DFT results

ordered Hf₀.₅Ti₀.₅Ni [R-3m] / r2SCAN / mean Bader basin volume (Hf) 14.4 Å³ / mean Bader basin volume (Ti) 10.5 Å³ / mean Bader basin volume (Ni) 17.5 Å³